DFT results

formula	functional	remark	rate per path of hopping on the terrace (25 °C) [s⁻¹]	rate per path of hopping on the terrace (100 °C) [s⁻¹]	rate per path of hopping on the terrace (250 °C) [s⁻¹]	rate per path of hopping on the terrace (400 °C) [s⁻¹]
lone Mn adatom at a square-microfaceted A step on Al(111)	transition-state theory on RPBE with r2SCAN+rVV10's prefactor	the same calculation in r2SCAN+rVV10 missed its lab check on barriers; the adatom is metastable, as it's lower once it enters or rearranges the surface; only a scale, as the barrier is under 3 kT	4.6e+11	6.2e+11	8.9e+11	1.1e+12
lone Pd adatom at a square-microfaceted A step on Re(0001)	transition-state theory on RPBE with r2SCAN+rVV10's prefactor	the same calculation in r2SCAN+rVV10 missed its lab check on barriers	1.7e+07	1.9e+08	2.9e+09	1.3e+10